DFT results

Mn(N2H4)(SO4) [Pccn] | DFT (r2SCAN) | mean Mn Bader volume 10.2 Å^3 | mean N Bader volume 12.3 Å^3 | mean H Bader volume 3.2 Å^3 | mean S Bader volume 3.5 Å^3 | mean O Bader volume 15.6 Å^3
Y-Ru-Sn compound Y₃RuSn₂ [Pnma] | DFT (r2SCAN) | mean Y Bader volume 17.9 Å^3 | mean Ru Bader volume 27.2 Å^3 | mean Sn Bader volume 37.8 Å^3
Cs₄BaCa₃F₁₂ (cesium barium calcium fluoride) [Im-3m] | DFT (r2SCAN) | mean Cs Bader volume 35.0 Å^3 | mean Ba Bader volume 22.6 Å^3 | mean Ca Bader volume 11.7 Å^3 | mean F Bader volume 17.1 Å^3
C₇H₃NF₂ [P-1] | r2SCAN+rVV10 | mean C Bader volume 9.8 Å^3 | mean H Bader volume 5.9 Å^3 | mean N Bader volume 22.2 Å^3 | mean F Bader volume 15.4 Å^3
Ti₂CoRhSb₂ (titanium cobalt rhodium antimonide) [Pm] | DFT (r2SCAN) | mean Ti Bader volume 10.9 Å^3 | mean Co Bader volume 15.8 Å^3 | mean Rh Bader volume 21.1 Å^3 | mean Sb Bader volume 24.2 Å^3
BaPt5Sn3 [Cmcm] | DFT (r2SCAN) | mean Ba Bader volume 27.2 Å^3 | mean Pt Bader volume 22.9 Å^3 | mean Sn Bader volume 18.0 Å^3
strontium metaniobate [C2/m] | DFT (r2SCAN) | mean Sr Bader volume 17.3 Å^3 | mean Nb Bader volume 9.6 Å^3 | mean O Bader volume 16.0 Å^3
Hf-Mo-Pt compound Hf₂MoPt [Fm-3m] | DFT (r2SCAN) | mean Hf Bader volume 13.4 Å^3 | mean Mo Bader volume 20.2 Å^3 | mean Pt Bader volume 24.2 Å^3